Computed values

With PBEsol+DMFT, we obtain for substitutional S on the O site (SO) (4-fold site) in pyrochlore manganese pyroantimonate (site fraction 1/28) (remark: not the ground state) a largest lasting magnetic moment of any d shell in the paramagnetic regime of 4.896 μ_B and a largest instantaneous d-electron local moment of 4.906 μ_B. Calculations on substitutional Ca on the Mg site (CaMg) in MgZrRhZn (space group No. 216) (site fraction 1/8) with r2SCAN yield a unit cell dimension a of 6.493 angstrom, an average bond length at the dopant site (8 nearest neighbors) of 2.885 angstrom and an atomic volume change ΔΩ/Ω0 of 1.727 %.